Computed values

* monoclinic V2Ga3 [C2/m, No. 12], at the lattice parameters of V2Al3: HSE06 hybrid DFT electronic DOS in a window of about ±0.2 eV centered on the Fermi energy 0.240 states/eV per atom
* orthorhombic AgLaY [Cmcm, No. 63]: DFT (PBEsol) electronic DOS in a window of about ±0.2 eV centered on the Fermi energy 0.993 states/eV per atom, Hill shear modulus 24.67 GPa, isotropic Young's modulus in the Voigt–Reuss–Hill (VRH) scheme 62.88 GPa, VRH Poisson's ratio 0.274, vL (polycrystal) 3.388 km s⁻¹, polycrystalline transverse sound velocity 1.889 km s⁻¹
* TaNbW2C2 [Pm]: DFT-LDA electronic DOS in a window of about ±0.2 eV centered on the Fermi energy 0.395 states/eV per atom
* rhombohedral Ti2YS [R3m, No. 160]: r2SCAN meta-GGA electronic DOS in a window of about ±0.2 eV centered on the Fermi energy 1.157 states/eV per atom, average band velocity magnitude at EF 1.779 10⁵ m/s
* L12 TiAl3 [Pm-3m, No. 221]: WC electronic DOS in a window of about ±0.2 eV centered on the Fermi energy 0.602 states/eV per atom, average band velocity magnitude at EF 5.035 10⁵ m/s
* orthorhombic Zr2AuZn [Pmmm, No. 47]: HISS+SOC electronic DOS in a window of about ±0.2 eV centered on the Fermi energy 0.642 states/eV per atom, average band velocity magnitude at EF 5.458 10⁵ m/s
* rhombohedral Ca2Rh3Zn [R-3m, No. 166]: r2SCAN meta-GGA electronic DOS in a window of about ±0.2 eV centered on the Fermi energy 0.750 states/eV per atom, free-carrier plasma energy averaged over all directions 3.376 eV, in-plane Drude plasma frequency 3.846 eV, c-axis Drude plasma frequency 2.146 eV, directionally averaged resistivity–mean free path product 18.59 10⁻¹⁶ Ω m², ab-plane ρ × λ 14.67 10⁻¹⁶ Ω m²
* hexagonal AuZn5 [P-62m, No. 189], -1% (0001) biaxial strain: HSE06 hybrid DFT electronic DOS in a window of about ±0.2 eV centered on the Fermi energy 0.156 states/eV per atom, E(ε) − E(0) 1.138 meV atom⁻¹, avg. in-plane stress (+ = tension) -1.318 GPa
* trigonal Cu2ZrP2 [P-3m1, No. 164]: OFR2 electronic DOS in a window of about ±0.2 eV centered on the Fermi energy 0.134 states/eV per atom
* trigonal TaWSe3Te [P3m1, No. 156]: LDA (VWN) electronic DOS in a window of about ±0.2 eV centered on the Fermi energy 0.568 states/eV per atom
* tetragonal Ti2VSi2 [P4/mbm, No. 127], -1% uniaxial strain parallel to [110]: HISS electronic DOS in a window of about ±0.2 eV centered on the Fermi energy 0.298 states/eV per atom, E(ε) − E(0) 1.255 meV atom⁻¹, uniaxial stress (tension positive) -3.041 GPa
* NbSiAs [P4/nmm]: optB88-vdW electronic DOS in a window of about ±0.2 eV centered on the Fermi energy 0.217 states/eV per atom
* rhombohedral Hf2AuC [R3m, No. 160]: r²SCAN+SOC electronic DOS in a window of about ±0.2 eV centered on the Fermi energy 0.865 states/eV per atom, average band velocity magnitude at EF 2.771 10⁵ m/s
* cubic WIrTiAl [F-43m, No. 216]: HSE06 hybrid DFT electronic DOS in a window of about ±0.2 eV centered on the Fermi energy 0.408 states/eV per atom, spin polarisation near the Fermi level -57.22 %, Hill shear modulus 103.6 GPa, isotropic Young's modulus in the Voigt–Reuss–Hill (VRH) scheme 269.5 GPa, elastic tensor component C11 332.4 GPa, elastic tensor component C12 172.3 GPa
* PtAl5 [C2/m]: r2SCAN meta-GGA electronic DOS in a window of about ±0.2 eV centered on the Fermi energy 0.306 states/eV per atom
* cubic Li2MgIn [Fm-3m, No. 225]: DFT-LDA electronic DOS in a window of about ±0.2 eV centered on the Fermi energy 0.292 states/eV per atom, average band velocity magnitude at EF 10.03 10⁵ m/s